With hybrid DFT (HSE06), we obtain for CaPbWO6 (P312) a computed minimum direct band gap of 3.060 eV.

Calculations on CsCuC2 (P42/mmc, tetragonal) (uniaxially strained by +0.75% along [110]) with PET-OMAD-S (machine-learned potential) yield a strain-induced change in total energy of 0.001 meV per atom and a uniaxial stress (tension positive) of 0.020 GPa.

Calculations on KCa2InCl6 (R3, rhombohedral) with MACE-MPA-0 (machine-learned potential) yield a heat of formation of -2.12 eV per atom.

With RS-DDH+SOC, we obtain for Ag2AlGaS4 (I-4) a computed electronic band gap of 2.87 eV.

With SOGGA, we obtain for Au2CuIn2Sn (R3m, rhombohedral) (remark: doubtful: it includes the strain energy of another functional's geometry) a heat of formation of -0.10 eV per atom.

With DFT (PBEsol), we obtain for RbCsAgAu3P2 (Cm, monoclinic) (remark: doubtful) an effective mass of electrons of 0.17 m0.

With PET-OMat-S (machine-learned potential), we obtain for CoAuNi (I4mm, tetragonal) a second-order elastic constant C44 of 79.64 GPa, a Poisson's ratio νH in the Hill approximation of 0.339, a longitudinal sound speed in the polycrystalline material of 4.333 km s⁻¹, a shear sound speed (polycrystalline) of 2.138 km s⁻¹ and a ΘD (elastic) of 301.6 K.

With DFT (PBEsol), we obtain for Ni10SnSi (C2/m, monoclinic) a D(E) averaged from about 0.4 eV below to about 0.4 eV above EF of 1.262 states/eV per atom, a spin polarization P close to the Fermi level of -14.41 %, a polycrystalline shear modulus in the Voigt-Reuss-Hill approximation of 74.68 GPa, a Hill-averaged Young's modulus of 200.9 GPa, a maximum zone-centre phonon frequency ω_max of the modelled cell of 318.2 cm-1 and a highest spin moment of any atom of 0.164 μB.